First-principles data

r²SCAN on r²SCAN+rVV10 geometries run on bare Al(111) surface, F atom (bonded to Mo, and to Al of the surface; one of 3 alike) of intact adsorbed MoF6, adsorbed at a surface density of 0.91 × 10¹⁴ per cm² (remark: at best metastable, as a reacted form is lower) finished: ground-state Bader charge of F = -0.87 e, Bader charge on F in the core-hole state, including the charge of the hole = -0.11 e, core-hole-induced increase in the adsorbate's Bader electron count (overestimates CT) = 0.49, range of initial-state F 1s core-level shifts among like atoms (max − min) = 0.31 eV